Calculated properties

Compound  Symmetry  System  Method  Remark  A$_{iso}$(¹⁷⁷Hf) [MHz]  ¹⁷⁷Hf dipolar HFC A$_{dip}$ (A∥ = A$_{iso}$ + 2A_dip) [MHz]
ZrHfO$_{4}$  Pc  $\mathrm{La_{Hf}}$–$\mathrm{Ta_{Hf}}$ complex, polar orthorhombic phase, Hf and Zr in alternate (001) planes, charge -1, spin 1/2, about C1 symmetry, nucleus: Hf with 7 O at 2.04 to 2.27 Å, 5.11 Å from the atom with the most spin  HSE06 hybrid DFT  hardly checked against measurements for such a metal; the isotropic part lacks core polarization  1.11  0.03
HfSiO4  I41/amd  Al on Si's site next to Al on Si's site, charge -1, spin 1/2, about Cs symmetry, nucleus: Hf with 8 O at 2.07 to 2.32 Å, 2.19 Å from the atom with the most spin  HSE06 hybrid DFT  this charge is never the stable one; the isotropic part lacks core polarization  -15.4  -0.75
monoclinic HfO$_{2}$  P2$_{1}$/c  $\mathrm{Ta_{Hf}}$–$\mathrm{Zr_{Hf}}$ complex, charge 0, spin 1/2, about C1 symmetry, nucleus: Hf with 7 O at 2.05 to 2.25 Å, 4.04 Å from the atom with the most spin  DD-PBE0 on HSE06 geometries  hardly checked against measurements for such a metal; the isotropic part lacks core polarization  6.51  0.56
α-quartz SiO$_{2}$  -  $\mathrm{Hf_{Si}}$–$\mathrm{Zr_{Si}}$ complex, charge -1, spin 1/2, about C1 symmetry, nucleus: Hf with 4 O at 1.92 to 1.95 Å, part of the defect, 3.06 Å from the atom with the most spin  DD-PBE0 on HSE06 geometries  hardly checked against measurements for such a metal; a lower, rearranged state exists; the isotropic part lacks core polarization  125  14.5
beta-Si3N4  P63/m  Hf on Si's site next to a vacancy of N, charge 0, spin 1/2, on the N site with 3 Si at a mean 1.73 Å, about Cs symmetry, nucleus: Hf with 4 N at 2.01 to 2.74 Å, part of the defect and with the most spin  DD-PBE0 on HSE06 geometries  hardly checked against measurements for such a metal; the orbital term is left out, and may be large; the isotropic part lacks core polarization  -4.99  12.8
monoclinic Ga$_{2}$O$_{3}$  -  $\mathrm{Hf_{Ga}}$–$\mathrm{V_{Ga}}$ complex, charge 0, spin 1, on the Ga site with 4 O at a mean 1.84 Å and the Ga site with 4 O at a mean 1.84 Å, about C2h symmetry, nucleus: Hf with 6 O at 2.06 Å, part of the defect, 3.68 Å from the atom with the most spin  PBEsol on HSE06 geometries  the isotropic part lacks core polarization  -0.66  0.09